Calculated properties

CuGa2S3I (P1)
functional: HSE
calculated electronic band gap: 2.00 eV